Computed values

| Formula | Symmetry | Case | Theory | Remark | Result |
|---|---|---|---|---|---|
| hydroxylated m-ZrO₂(-111) with 4.5 × 10¹⁴ bridging OH/cm² | - | tetrakis(dimethylamido)zirconium adsorbed on a full inhibitor layer of (dimethylamino)trimethylsilane (bound by SiMe3(NMe2) + H* → SiC3H9* + C2H7N; 3.0 per nm²), less one molecule per cell,, 1.33 nm² periodic slab model | transition-state theory on HSE06-D3(BJ)//r2SCAN+rVV10 | not checked against measurements; with estimated vibrations | Arrhenius parameter Ea of molecular desorption at 250 °C 1.25 eV; lg(k_des/s⁻¹), molecular desorption, T = 150 °C 8.3; lg(k_des/s⁻¹), molecular desorption, T = 250 °C 11.1; lg(k_des/s⁻¹), molecular desorption, T = 350 °C 13.1 |
| single Mo adatom on monolayer MoS2 under 1.5% of biaxial tension | - | - | transition-state theory on PBEsol with r2SCAN+rVV10's prefactor | the same calculation in r2SCAN+rVV10 missed its lab check on barriers; the adatom is metastable, as it's lower once it enters or rearranges the surface; assumes that the spin changes freely along the path | hop frequency per pathway in the easiest direction at 25 °C 0.030 s⁻¹; hop frequency per pathway in the easiest direction at 100 °C 27 s⁻¹; hop frequency per pathway in the easiest direction at 250 °C 65000 s⁻¹; hop frequency per pathway in the easiest direction at 400 °C 4.8e+06 s⁻¹ |
| beta-silicon nitride | P6₃/m | vacancy-C pair (V_N–C_N), q = 0, N sites with N–Si = 1.73 Å (×3) and N–Si = 1.73–1.74 Å (×3), respectively | r2SCAN | such values missed their lab check | mean N 1s BE shift vs. defect-free bulk in the initial-state approximation (2 atoms 2.6 Å from the defect centre, lower-valued of 2 groups at this distance) 0.03 eV; nitrogen 1s initial-state chemical shift in binding energy, referenced to the perfect lattice and averaged over the 2 atoms in the higher-valued of 2 distinct sets lying 2.6 Å from the centre of the defect 0.33 eV; average change in nitrogen 1s binding energy from its perfect-crystal value for 2 atoms 3.2 Å from the defect center (initial-state approximation) 0.20 eV; mean N 1s BE shift vs. defect-free bulk in the initial-state approximation (2 atoms 3.6 Å from the defect centre, lower-valued of 2 groups at this distance) -0.18 eV; initial-state ΔEB(N 1s) w.r.t. perfect crystal (one atom at r = 3.6 Å from defect center, higher-valued of 2 site types at this r) 0.27 eV; initial-state shift in N 1s core-electron binding energy (ΔCEBE) from its perfect-crystal value, for a single atom 3.7 Å from the defect center -0.05 eV |
| the gas-phase dissociation La(OMe)2⁺ → La(OMe) + OCH3⁺ (rearranged) | - | - | ωB97M-V//ωB97X-D3(BJ) | not checked against measurements | dissociation energy at 0 K 6.99 eV |
| gas-phase reaction MoF6 + Si(NH2)4 → Mo(NH2)F5 + SiF(NH2)3 | - | second reactant: a molecular model of an amino group; surface modeled: silicon nitride | CCSD(T)//ωB97X-D3(BJ) | not checked against measurements | reaction enthalpy ΔHr (298 K) -83.3 kJ/mol |
| the gas-phase dissociation GaH(OMe)2 → Ga(OMe)2 + H | - | - | r2SCAN-D4//ωB97X-D3(BJ) | not checked against measurements | ΔE_diss(0 K) 3.23 eV |
| cubic magnesium oxide | Fm-3m | vacancy-N pair (V_Mg–N_O), charge -2, spin 1/2, about C4v symmetry, nucleus: O with 5 Mg at 1.97 to 2.05 Å, 3.11 Å from the atom with the most spin, mean of 4 alike | HSE06 | - | isotropic part of the ¹⁷O hyperfine tensor -3.70 MHz; ¹⁷O axial hyperfine parameter b with A∥ = a + 2b -2.08 MHz; ¹⁷O CQ 1.43 MHz; asymmetry parameter η 0.02; N↑ − N↓ in the atom's Voronoi cell 0.011 electrons; s-orbital spin population in the atom's PAW sphere 0.001 electrons |
| amorphous InGaZnO₄ with a low mass density of 4.75 g cm⁻³ | - | Ga atom (neighbours O at 1.84, 1.85, 1.86 and 1.95 Å; nearest metal Ga at 3.20 Å; 1.86 Å from the defect) at an O vacancy (charge +2; the missing O was bonded to 1 In and 2 Ga; nearest metals Ga at 1.9 Å, Ga at 2.0 Å, In at 2.4 Å, Ga at 3.3 Å and Ga at 3.5 Å) | HSE06 on r2SCAN geometries | such values missed their lab check; a learned potential made the glass | gallium-71 quadrupolar coupling C_Q 18.7 MHz; electric field gradient asymmetry parameter 0.52 |
| rutile tin dioxide | - | Ga at the Sn position (Ga_Sn), charge 0, spin 1/2, about C2v symmetry, nucleus: O with 2 Sn at 2.19 Å and 1 Ga at 2.20 Å, with the most spin | HSE06 | - | isotropic part of the ¹⁷O hyperfine tensor -50.5 MHz; ¹⁷O axial hyperfine parameter b with A∥ = a + 2b -131 MHz; ¹⁷O CQ -13.1 MHz; asymmetry parameter η 0.03; N↑ − N↓ in the atom's Voronoi cell 0.896 electrons; s-orbital spin population in the atom's PAW sphere 0.013 electrons |
| wurtzite-structure Al₀.₈₃Sc₀.₁₇N with 33.3% of its cation sites occupied by Ga | - | cell and ions relaxed to zero stress, single Al₂₄Ga₁₆Sc₈N₄₈ SQS cell | r2SCAN+rVV10 | - | mean Born effective charge of aluminum at right angles to the c axis 2.60 e; mean Born effective charge of aluminum parallel to the c axis 2.72 e; mean Born effective charge of gallium at right angles to the c axis 2.62 e; mean Born effective charge of gallium parallel to the c axis 2.74 e; mean Born effective charge of scandium at right angles to the c axis 3.01 e; mean Born effective charge of scandium parallel to the c axis 3.24 e |
| clean (111) surface of iridium | - | surface Ir atom (bonded to 9 Ir, and to N of the adsorbate; 0.1 Å above the adsorbate-free surface's top heavy atom; one of 2 alike) beside the adsorbed product of the step Hf(NMe2)4 → Hf(NMe2)3* + NMe2*, surface concentration Γ = 0.98 nm⁻² | r2SCAN+rVV10 | the product may have lower forms | min. Ir-Ir bond distance 2.63 angstrom; largest bond length d(Ir–Ir) 2.80 angstrom; Ir–N bond length to the adsorbate 2.22 angstrom |
| gaseous SiF(OH)2 | - | name: fluorodihydroxosilicon | ωB97M-V//ωB97X-D3(BJ) | - | root-mean-square (RMS) radius of the orbital occupied by the extra electron in the geometry-optimized anion 1.7 angstrom |